La9ScSn2 [P4/mmm], In substituting for Sn, 1 in 4 / PET-MAD-S 1.6 (machine-learned potential) / ΔE_sub: 0.62 eV
Mg5Rh4In [P4/mmm] / PET-OMat-S (machine-learned potential) / softest optical mode frequency at q = 0 (negative if unstable): 54.20 1/cm
orthorhombic LaIrZn [Pnma, #62] / DFT (r2SCAN) / cell length a: 7.176 Å / b-axis lattice constant: 4.178 Å / unit-cell parameter c: 8.281 Å
rhombohedral Ta2Mn3Ge [R-3m, #166], neutral manganese vacancy, 24-atom supercell, elemental reference states / r2SCAN+rVV10 / E_form: 2.55 eV
tetragonal Ta3Mo5 [I4/mmm, #139], (100) surface, 6.7-Å-thick slab / hybrid DFT (HSE06) / computed band gap Eg: 0.00 eV
La2Pd2Pt2AgGa3 [I212121] / PET-OMat-S (machine-learned potential) / polycrystalline shear modulus in the Voigt-Reuss-Hill approximation: 17.40 GPa / VRH-averaged elastic modulus E: 49.26 GPa / highest phonon frequency at q = 0 for the cell used in the calculation: 235.4 1/cm / E_mix (ref. La2Pd4AgGa3 and La2Pt4AgGa3, both P-4m2): -6.049 meV/atom / VRH Poisson's ratio: 0.415 / vL (polycrystal): 3.493 km s⁻¹
AgPd2Bi [P4/mmm] / DFT-PBEsol (remark: doubtful) / electronic density of states near the Fermi level (within about 0.4 eV): 0.405 states/eV per atom
B1 scandium monophosphide, sulfur-for-phosphorus substitution, site fraction 1/27 / DFT (r2SCAN) / cell length a: 5.316 Å / average distance from the dopant site to its 6 nearest neighbors: 2.691 Å / volumetric strain based on volume per atom: -0.140 %
trigonal Au6GeBi2 [P-3m1, #164], (0001) surface, 5.8-Å-thick slab / HSE03 (remark: doubtful: it includes the strain energy of another functional's geometry) / surface energy σ: 0.52 J/m^2
rhombohedral PbSnTe2 [R-3m, #166], (11-20) surface, 4.5-Å-thick slab / DFT-PBEsol / VBM depth below vacuum: 4.58 eV
cubic dimagnesium silicide, (111) surface, 11.0-Å-thick slab / DFT (LDA) (remark: doubtful: it includes the strain energy of another functional's geometry) / surface energy σ: 0.70 J/m^2
PdAu [Pmma], neutral Pd-on-Au antisite, 32-atom cell, Au-rich / DFT (r2SCAN) / E_form: 0.45 eV